Calculated properties

According to DFT (PBEsol), the (001) surface of IrPt in I41/amd (7.8 Å film) (remark: doubtful) has a density of electronic states g(E) within roughly 0.2 eV on either side of the Fermi level of 1.251 states/eV per atom. At the SCAN level, V7Ru in Im-3m, cubic shows a density of electronic states g(E) within roughly 0.4 eV on either side of the Fermi level of 1.288 states/eV per atom.